{"formula": "Zr3SSe5", "sg": "P3m1", "case": "+1% (0001) biaxial strain", "xc": "rVV10", "lowest zone-center optical phonon frequency (negative if imaginary) [cm^-1]": 21.21}
{"formula": "alpha-GeS", "case": "+1.6% axial strain along [001] at fixed cross-section", "xc": "HSE06", "calculated energy gap [eV]": 1.73, "measured": "unstrained GeS (Pnma): band gap = 1.65 eV"}
{"formula": "Sn6SiGe5", "sg": "Cm", "xc": "SCAN+rVV10", "remark": "doubtful: it includes the strain energy of another functional's geometry", "energy of mixing ΔE_mix (reference states: SnGe and SnSi, both in space group Imm2) [meV per atom]": -0.899}
{"formula": "Cd2Al", "sg": "Cmmm", "case": "on the lattice of Zn2Al", "xc": "HISS", "calculated energy gap [eV]": 0.00}
{"formula": "VCo3Zn2", "sg": "P4/mmm", "xc": "PBEsol", "remark": "without LO-TO splitting", "top zone-centre optical mode [cm^-1]": 298}
{"formula": "Sr4BiTe2Br", "sg": "I4/mmm", "xc": "PBEsol", "lowest zone-center optical phonon frequency (negative if imaginary) [cm^-1]": 43.71}
{"formula": "BaAg2Te2", "sg": "P-3m1", "xc": "LDA", "calculated Eg^dir [eV]": 0.667}
{"formula": "Y5RuAl4", "sg": "P4/mmm", "xc": "rev-vdW-DF2", "D(E) averaged from about 0.2 eV below to about 0.2 eV above EF [states/eV per atom]": 0.379}